Simulation summary

| Formula | System | Functional | Shortest nonbonded distance from adsorbate Xe to surface S [Å] | Largest change in Xe-F bond length on adsorption [Å] |
|---|---|---|---|---|
| XeF$_2$ adsorbed on monolayer MoS$_2$ (freestanding) | undissociated, 0.72 molecules/nm² | r2SCAN+rVV10 | 3.77 | 0.008 |